Simulation summary

Q: What does GGA-PBEsol give for O₆Si₂Ti [C222]?
A: The ρ is 2.344 g cm⁻³, the average nearest-neighbor distance is 1.643 Å, the unit-cell parameter a is 5.155 Å, the b-axis length is 9.434 Å and the unit-cell parameter c is 5.826 Å.